Simulation summary

At the DFT-r2SCAN level, CrAl₄ (I4/m) (ferromagnetically ordered) (remark: doubtful: it relaxed to a cell whose proportions differ from the given one's by over 8%) shows an atomic volume of 14.9 Å³ per atom.